First-principles data

monoclinic Ti3C2O [C2/m] was studied in DFT (r2SCAN), where its interband ε2 at 3 eV equals 10 and its interband ε2 at 5 eV equals 9.8.

tetragonal SnLaS [P4/nmm] was studied in r²SCAN+rVV10, where its interband ε2 at 3 eV equals 7.9 and its interband ε2 at 5 eV equals 7.8.